DFT results

* Mg2NiAg [Fm-3m, cubic]: AM05 D(E) averaged from about 0.2 eV below to about 0.2 eV above EF 0.434 states/eV per atom, Fermi-surface average of vF 7.871 10⁵ m/s
* C28H16N2 [C2/c, monoclinic]: DD-r2SCANH (remark: doubtful: the k-mesh, or the interpolation on it, may be too coarse) calculated band gap Eg 2.73 eV
* Au8Ag3 [C2/m, monoclinic], -3% equibiaxial strain in (001): r2SCAN cell length a 8.963 Å, b lattice parameter 3.976 Å, lattice parameter c 10.99 Å, mass per unit volume 16.62 g cm⁻³, average nearest-neighbor distance 2.841 Å, shortest Ag nearest-neighbour distance 2.838 Å
* Y5P4Sb [R-3m, rhombohedral], -3% equibiaxial strain in (10-10): r2SCAN strain along the (10-10) plane normal 2.155 %
* Mg2HfZrIr2Ga2 [P-4m2]: HSE06 (remark: doubtful: it includes the strain energy of another functional's geometry) ΔEf -0.59 eV/atom
* Sn (tin) [Cmcm, orthorhombic], -3% equibiaxial strain in (001): PBEsol D(E) averaged from about 0.4 eV below to about 0.4 eV above EF 0.118 states/eV per atom, energy relative to the unstrained structure 17.47 meV per atom, mean in-plane stress σ∥ (positive = tensile) -2.535 GPa
* FePd3Ni4 [I4/mmm, tetragonal]: r2SCAN (remark: without LO-TO splitting) highest phonon wavenumber at q = 0 (without LO–TO splitting) 263 cm⁻¹
* Cu7In [Fm-3m, cubic]: GFN1-xTB (tight binding) Hill shear modulus 19.90 GPa, VRH-averaged elastic modulus E 55.03 GPa, elastic stiffness coefficient c11 94.87 GPa, elastic stiffness coefficient c12 70.14 GPa, elastic stiffness coefficient c44 27.37 GPa, Poisson's ratio from the Hill-averaged bulk and shear moduli 0.383
* CaMgZnSi2 [I-4m2]: WC D(E) averaged from about 0.2 eV below to about 0.2 eV above EF 0.335 states/eV per atom
* Ir7RhNi2 [P3m1], +3% uniaxial strain along [0001], other dimensions held: PBEsol energy relative to the unstrained structure 19.03 meV per atom, σ (uniaxial, tension positive) 14.43 GPa
* Pt2Co2GeSi3 [Pm, monoclinic], [001]–[010] shear strain: +1.8%: r2SCAN D(E) averaged from about 0.2 eV below to about 0.2 eV above EF 0.202 states/eV per atom, energy relative to the unstrained structure 1.637 meV per atom, shear component of the stress tensor 2.138 GPa
* CrCo2Ir2ZnGa2 [P4mm, tetragonal]: MACE-MPA-0 (machine-learned potential) Hill shear modulus 78.39 GPa, VRH-averaged elastic modulus E 207.2 GPa, elastic stiffness coefficient c11 326.5 GPa, elastic stiffness coefficient c12 95.80 GPa, elastic stiffness coefficient c13 162.1 GPa, elastic stiffness coefficient c33 249.8 GPa
* V5P6 [Cmmm, orthorhombic]: PET-OMat-S (machine-learned potential) lowest optical-branch frequency at the BZ center (negative for an imaginary mode) -186.0 cm⁻¹
* Ti3Pb [Pm-3m, cubic]: r2SCAN mass per unit volume 7.864 g cm⁻³, average nearest-neighbor distance 2.970 Å, cell length a 4.200 Å, average of the 12 shortest interatomic distances from the Ti site 2.970 Å
* MoTiCSi [R3m, rhombohedral]: PET-OMat-S (machine-learned potential) atomic volume 13.0 Å^3/atom
* Cu2MnSiS3Se [Cm, monoclinic]: PBEsol0 calculated band gap Eg 3.00 eV
* Cu2SiSe3 [P21/c], -0.75% biaxial strain in the (001) plane: r2SCAN reciprocal of the direction-averaged inverse hole effective mass 1.073 mₑ
* Pd6Ni [C2/m, monoclinic]: HSE06 D(E) averaged from about 0.2 eV below to about 0.2 eV above EF 0.512 states/eV per atom, spin polarisation near the Fermi level -51.80 %, maximum spin magnetic moment on a single atom 1.563 μ_B
* AgHg2GaS4 [I-42m]: HSE06 calculated band gap Eg 1.22 eV
* Ba2SrTi3O9 [Amm2, orthorhombic]: PBEsol average electron effective mass 0.66 mₑ
* HNiTe2 [Pmn21, orthorhombic]: HSE12 D(E) averaged from about 0.2 eV below to about 0.2 eV above EF 0.120 states/eV per atom
* Co2Pt4AuCu [P4mm, tetragonal], +3% equibiaxial strain in (110): PBEsol cell length a 2.709 Å, lattice parameter c 15.41 Å, mass per unit volume 17.05 g cm⁻³, average nearest-neighbor distance 2.598 Å, shortest Au nearest-neighbour distance 2.709 Å, largest Au–ligand distance in the first coordination shell 2.985 Å
* Mg2SeS [P-4m2, tetragonal], -1% [100] uniaxial strain: r2SCAN average electron effective mass 0.27 mₑ
* Li7TaO6 [R3, rhombohedral], +0.5% equibiaxial strain in (10-10): G0W0+BSE Eb^exc of the direct-exciton ground state 1.913 eV, E_opt (first bright exciton) 5.610 eV, n_BSE(589 nm) 1.876